Calculated properties

InSn [Cmme, no. 67], under biaxial strain of -4.5% in the (100) plane by GGA-PBE -> a 4.979 Å, unit-cell edge length b 4.428 Å, cell length c 10.08 Å, calculated density 6.979 g/cc, mean nearest-neighbour (NN) spacing 3.332 Å, shortest In nearest-neighbour distance 3.332 Å
ordered Ta0.5Nb0.5As0.5P0.5 [Cm, no. 8], -2.4% axial strain in the [010] direction by SevenNet-l3i5 (machine-learned potential) -> cell volume per atom 16.9 Å³ per atom
HfZr2TaSe8 [P2/m, no. 10], -3.6% axial strain in the [001] direction by PBE+D3(BJ) -> a 6.349 Å, unit-cell edge length b 3.658 Å, cell length c 11.68 Å, calculated density 7.186 g/cc, mean nearest-neighbour (NN) spacing 2.643 Å, shortest Se nearest-neighbour distance 2.607 Å
CaMn2As2O8 [R-3] by PBE+U -> formation enthalpy -2.12 eV per atom
Au12Sn3Sb [Pmm2, no. 25] by LDA (remark: doubtful: it includes the strain energy of another functional's geometry) -> formation enthalpy -0.03 eV per atom
ScHf4N5 [I4/m, no. 87], -3% axial strain in the [110] direction by GGA-PBEsol -> cell volume per atom 11.1 Å³ per atom
ordered Mg0.25Cd0.25Zn0.5Te [Pm, no. 6] by PET-OMAD-S+D3(BJ) (machine-learned potential) -> shear modulus (VRH average) 17.16 GPa, E_Hill 45.88 GPa, VRH Poisson's ratio 0.337, polycrystalline longitudinal sound velocity 3.578 km/s, shear sound speed (polycrystalline) 1.775 km/s, Debye temperature from elastic constants 191.6 K
Co2PF [R-3m, no. 166] by GGA-PBE -> DOS within ~0.2 eV of E_F 0.703 states/eV per atom, average v_F 2.676 10⁵ m/s
ordered TiS0.5SeTe0.5 [P3m1, no. 156] by PBE+D3(BJ) -> formation enthalpy -0.96 eV per atom
CaCl2-type CaBr2 [Pnnm], -1% uniaxial strain along [010] by GGA-PBEsol -> energy relative to the unstrained structure 0.172 meV/atom, stress along the uniaxial loading direction (positive for tension) -0.158 GPa
InBP2 [R3m, no. 160] by GGA-PBEsol -> calculated density 4.359 g/cc, mean nearest-neighbour (NN) spacing 2.118 Å, a 3.629 Å, cell length c 18.80 Å, average of the 4 shortest interatomic distances from the In site 2.451 Å
ordered K0.5Na0.5GaTe2 [I422, no. 97], -1% axial strain in the [110] direction by WC -> calculated min. direct gap 0.507 eV